DFT results

The reaction Mo(CO)6 → MoC6O6(NH2)* (in which the surface's Si-N bond parts, with what it took from the surface in brackets) at a full inhibitor layer of butyltrihydroxysilane (bound by Si(nBu)(OH)3 + NH2* → SiC4H11O3* + NH3; 3.4 per nm²), less one molecule per cell, on a-Si3N4 with an areal density of 4.3 per nm² for NH2 and 4.3 per nm² for NH (1.16 nm² surface unit cell, gas-phase pressure of 10 Pa) was studied in transition-state theory on optB88-vdW//r2SCAN+rVV10 (remark: not checked against measurements; its edge-sharing tetrahedra may be unusually reactive; one patch of a glass that a learned potential made; the product can fall back, so it assumes a further step that takes 1 s; the reference layer relaxed to a lower form; the slab has a lower form; with estimated vibrations), where its log₁₀ of the net reaction rate per surface site (s⁻¹) at 150 °C, side reactions ignored equals -16.0, its log₁₀ of the net reaction rate per surface site (s⁻¹) at 250 °C, side reactions ignored equals -15.3 and its log₁₀ of the net reaction rate per surface site (s⁻¹) at 350 °C, side reactions ignored equals -15.0. The reaction [C2H2N3]* + HfCp(NMe2)3 → NMe2* + [C2H2N3]Hf(C5H5)(NMe2)2 (HfCp(NMe2)3 = (cyclopentadienyl)tris(dimethylamido)hafnium) at a full inhibitor layer of 1,2,4-triazole (bound by triazole + OH* → C2H2N3* + H2O; 3.4 per nm²), less one molecule per cell, on amorphous SiO2 with 4.1 OH per nm² (1.45 nm² cell, gas at 10 Pa) was studied in transition-state theory on HSE06-D3(BJ)//r2SCAN+rVV10 (remark: not checked against measurements; a higher saddle may lie on the way; an unconfirmed saddle; one patch of a glass that a learned potential made; the by-product is still bonded; the slab has a lower form; with estimated vibrations), where its log₁₀ of the net reaction rate per surface site (s⁻¹) at 150 °C, side reactions ignored equals -2.1, its log₁₀ of the net reaction rate per surface site (s⁻¹) at 250 °C, side reactions ignored equals -2.5 and its log₁₀ of the net reaction rate per surface site (s⁻¹) at 350 °C, side reactions ignored equals -2.7. Within transition-state theory on optB88-vdW//r2SCAN+rVV10, the reaction Mo(CO)6 → Mo(CO)5* + CO* at a full inhibitor layer of butylphosphonic acid (bound by BuPO3H2 → PC4H10O3* + ½ H2; 5.9 per nm²), less one molecule per cell, on clean Mo(110) (1.54 nm² surface unit cell, gas-phase pressure of 10 Pa) (remark: not checked against measurements; from a constrained structure, not a true saddle; the final products' energy is unknown; the reference layer relaxed to a lower form; with estimated vibrations) is found to have a log₁₀ of the net reaction rate per surface site (s⁻¹) at 150 °C, side reactions ignored of -82.9, a log₁₀ of the net reaction rate per surface site (s⁻¹) at 250 °C, side reactions ignored of -67.8 and a log₁₀ of the net reaction rate per surface site (s⁻¹) at 350 °C, side reactions ignored of -57.5. Within transition-state theory on r2SCAN+rVV10, the reaction O-H* + HfCl4 → O-HfCl3* + HCl at a full inhibitor layer of aniline (bound by aniline + OH* → C6H6N* + H2O; 3.6 per nm²), less one molecule per cell, on wurtzite CoO(0001) with 5.7 bridging OH per nm² (a model of native cobalt oxide) (1.40 nm² surface unit cell, gas-phase pressure of 10 Pa) (remark: not checked against measurements; from a constrained structure, not a true saddle; the true top may be higher; with estimated vibrations) is found to have a log₁₀ of the net reaction rate per surface site (s⁻¹) at 150 °C, side reactions ignored of 0.1, a log₁₀ of the net reaction rate per surface site (s⁻¹) at 250 °C, side reactions ignored of 2.5 and a log₁₀ of the net reaction rate per surface site (s⁻¹) at 350 °C, side reactions ignored of 3.9. The reaction [C4H9S]* + Ru(EtCp)2 → EtCp* + [C4H9S]Ru(EtCp) (Ru(EtCp)2 = bis(ethylcyclopentadienyl)ruthenium) at a full inhibitor layer of butanethiol (bound by BuSH → C4H9S* + ½ H2; 5.7 per nm²), less one molecule per cell, on clean Ru(0001) (1.57 nm² surface unit cell, gas-phase pressure of 10 Pa) was studied in transition-state theory on r2SCAN+rVV10 (remark: not checked against measurements; an inhibitor lifts off the surface, over an unknown barrier; from a constrained structure, not a true saddle; includes a rearrangement of the surface; its electronic state is in doubt; the final products' energy is unknown; the top may be a constrained point on the way into the layer; with estimated vibrations), where its log₁₀ of the net reaction rate per surface site (s⁻¹) at 150 °C, side reactions ignored equals -30.9, its log₁₀ of the net reaction rate per surface site (s⁻¹) at 250 °C, side reactions ignored equals -25.3 and its log₁₀ of the net reaction rate per surface site (s⁻¹) at 350 °C, side reactions ignored equals -21.5. The reaction MoOF4 → MoOF3* + F* at a full inhibitor layer of aniline (bound by aniline + OH* → C6H6N* + H2O; 4.5 per nm²) on amorphous Al2O3 with 7.2 OH/nm² (1.11 nm² surface unit cell, gas-phase pressure of 10 Pa) was studied in transition-state theory on HSE06-D3(BJ)//r2SCAN+rVV10 (remark: not checked against measurements; from a constrained structure, not a true saddle; in the adsorbed product the ligand only bridges to the surface; one patch of a glass that a learned potential made; the product can fall back, so it assumes a further step that takes 1 s; the slab has a lower form; the top may be a constrained point on the way into the layer; with estimated vibrations), where its log₁₀ of the net reaction rate per surface site (s⁻¹) at 250 °C, side reactions ignored equals -14.6, its log₁₀ of the net reaction rate per surface site (s⁻¹) at 400 °C, side reactions ignored equals -14.5 and its log₁₀ of the net reaction rate per surface site (s⁻¹) at 550 °C, side reactions ignored equals -14.4. The reaction O-H* + butanal → O-(butanal·H)* on amorphous WO3 with 4.1 × 10¹⁴ OH/cm² (model of W native oxide) (1.46 nm² surface unit cell, gas-phase pressure of 10 Pa) was studied in transition-state theory on r2SCAN+rVV10 (remark: this method missed its lab check on sticking probabilities; one patch of a glass that a learned potential made; the product can fall back, so it assumes a further step that takes 1 s), where its log₁₀ of the net reaction rate per surface site (s⁻¹) at 150 °C, side reactions ignored equals -7.1, its log₁₀ of the net reaction rate per surface site (s⁻¹) at 250 °C, side reactions ignored equals -8.5, its log₁₀ of the net reaction rate per surface site (s⁻¹) at 350 °C, side reactions ignored equals -9.5 and its log₁₀ of the net reaction rate per surface site (s⁻¹) at 450 °C, side reactions ignored equals -10.2. Within transition-state theory on r2SCAN+rVV10, the reaction [C4H9O3P]H* + Ru(EtCp)2 → [C4H9O3P]Ru(EtCp)* + EtCpH (Ru(EtCp)2 = bis(ethylcyclopentadienyl)ruthenium) at a full inhibitor layer of butylphosphonic acid (bound by BuPO3H2 → PC4H10O3* + ½ H2; 5.6 per nm²), less one molecule per cell, on TiN (100), bare (1.78 nm² surface unit cell, gas-phase pressure of 10 Pa) (remark: not checked against measurements; from a constrained structure, not a true saddle; the final products' energy is unknown; with estimated vibrations) is found to have a log₁₀ of the net reaction rate per surface site (s⁻¹) at 150 °C, side reactions ignored of -73.0, a log₁₀ of the net reaction rate per surface site (s⁻¹) at 250 °C, side reactions ignored of -59.2 and a log₁₀ of the net reaction rate per surface site (s⁻¹) at 350 °C, side reactions ignored of -49.8.